{"compound": "bare Pt(111)", "system": "surface Pt atom (bonded to 9 Pt, and to Mo of the adsorbate; level with the adsorbate-free surface's top heavy atom) beside the adsorbed product of the step MoO2Cl2 → MoO2Cl* + Cl*, coverage 0.94 per nm²", "method": "RPBE ΔSCF on r2SCAN+rVV10 geometries", "remark": "its lab check passed, but had no case like this; the program warned about the relaxation's electronic state; the product may have lower forms", "Pt 4f7/2 binding energy (referenced to the Fermi level, calibrated to one measured line) [eV]": 70.70, "E_B(Pt 4f7/2) − E_B(substrate Pt 4f7/2) [eV]": -0.37}